Calculations on TiMo2N3 (P-6m2) with DFT (PBEsol) yield a volume of 9.7 Å³/atom.